Calculated properties

We ran Boltzmann equation in PET-MAD, on a structure that the potential relaxed and DFT didn't on Lu3BiMo2O12 in P2/c (temperature: 300) and found that its mean LTC at room temperature (phonon Boltzmann equation, machine-learned force field) is 2.57 W m-1 K-1, its mean phonon thermal conductivity κph at room temperature for isotopically pure material (Boltzmann transport, machine-learned force field) is 2.57 W m-1 K-1, its average phonon linewidth as a percentage of frequency at room temperature from a BTE calculation with a machine learning potential (MLP) is 3.25 %, its relative coherence contribution to the lattice thermal conductivity at room temperature (BTE, machine-learned potential) is 19.40 %, its MLIP-BTE ratio of four-phonon to total scattering for heat-conducting modes at room temperature is 5.6 % and its MLIP-BTE mean free path Λ50 at 50% thermal conductivity accumulation at room temperature is 30.0 nm.